## TiMo3Ga2C2 (space group P3m1)
r²SCAN results
nearest neighbours (Ti–C): 2.10 Å
nearest neighbours (Mo–C): 2.11 Å
nearest neighbours (Mo–Ga): 2.73 Å